Computed values

1. hexagonal Sn₄Ga₂Mn₆Hf (space group P6/mmm): DFT-r2SCAN spontaneous magnetization 1.03 T, spin polarization P at the Fermi energy -42 %
2. triclinic Cr₂RbF₁₂ (space group P1): r²SCAN+U+rVV10 spontaneous magnetization 0.058 T, spin polarization P at the Fermi energy 100 %
3. monoclinic TiAlEu₂O₆ (space group P2₁/c): DFT-r2SCAN spontaneous magnetization 1.36 T, spin polarization P at the Fermi energy 100 %
4. hexagonal PuRbTe₂ (space group P6₃/mmc): r²SCAN+rVV10 spontaneous magnetization 0.38 T
5. tetragonal Co₃Fe (space group P4/mmm): DFT-r2SCAN spontaneous magnetization 2.23 T, spin polarization P at the Fermi energy -58 %
6. cubic Ni₇Hf (space group Fm3̄m): DFT-r2SCAN spontaneous magnetization 0.40 T, spin polarization P at the Fermi energy -78 %
7. tetragonal Pt₂MnSc (space group I4/mmm): DFT-r2SCAN spontaneous magnetization 0.81 T, spin polarization P at the Fermi energy -19 %
8. monoclinic PaLa₂Rb₂Se₆ (space group C2/m): r²SCAN+rVV10 spontaneous magnetization 0.030 T
9. monoclinic Co₄Fe₃ (space group Cm): DFT-r2SCAN spontaneous magnetization 2.36 T, spin polarization P at the Fermi energy -59 %
10. LiTl2YbCl6 (space group P21/c): r²SCAN+rVV10 spontaneous magnetization 0.045 T
11. monoclinic NiPS₄ (space group C2/m): r²SCAN+rVV10 spontaneous magnetization 0.11 T, spin polarization P at the Fermi energy 87 %
12. MnRu4Al3 (space group Pmmm): DFT-r2SCAN spontaneous magnetization 0.29 T, spin polarization P at the Fermi energy 23 %